First-principles data

Compound; Symmetry; System; Theory; Na site moment, m(Na) [Bohr magnetons]; Defect relaxation volume [Å³]; Shortest sodium-silicon distance [Å]; Shortest sodium-tungsten distance [Å]
WSi₂ (tungsten disilicide); I4/mmm; one extra Na atom, on a Si site, having kicked out the Si atom; r2SCAN; 0; 22.8; 2.22; 2.50